Computed values

amorphous In-Ga-Zn oxide (In:Ga:Zn = 2:2:1), H atom (of a hydroxyl; nearest O at 0.986 and 1.88 Å; its O has Zn at 2.05 Å (which has 4 O), In at 2.21 Å (5 O), Zn at 2.21 Å (5 O)) at interstitial H (charge -1; as a hydroxyl; nearest metals Zn at 2.5 Å, In at 2.7 Å, In at 2.8 Å, Ga at 2.9 Å and Zn at 2.9 Å)
functional: r2SCAN meta-GGA
remark: such values missed their lab check, which had only other elements; a learned potential made the glass; it may ionize in a larger cell; metals trap two of the electrons, and in HSE06 such forms are almost never as stable as charge +1; includes a lasting rearrangement of the glass
nuclear quadrupole coupling constant C_Q of ²H: 0.235 MHz
quadrupole asymmetry parameter η: 0.05